Simulation summary

Calculations on Cr$_4$CoNiB$_4$ (space group Pmmm, No. 47) (1 + 1 superlattice) with r²SCAN yield a mean Ni–neighbor distance (4 nearest neighbors) of 1.998 Å. With PBEsol, we obtain for Mn$_2$CoNiSi$_2$ (space group Pmc2$_1$, No. 26) (1 + 1 superlattice) a mean Ni–neighbor distance (4 nearest neighbors) of 2.252 Å.